DFT results

Within r2SCAN molecular dynamics, the recoil ejection of OH from the surface of α-quartz SiO<sub>2</sub>(0001), initially bare and closed by siloxane bridges, with 3.5 HCl per nm² added (single 6.983 eV recoil event, entire OH fragment knocked perpendicularly away from the surface, initially held by 1 O–Si bond with its O atom 0.72 Å lower than the highest atom, lateral cell area 1.44 nm², 0 K) is found to have an upward displacement of the OH after 6.38 fs of 0.53 Å, an upward displacement of the OH after 14.39 fs of 1.05 Å, an upward displacement of the OH after 24.89 fs of 1.52 Å, an upward displacement of the OH after 41.39 fs of 2.03 Å and an upward displacement of the OH after 62.39 fs of 2.51 Å.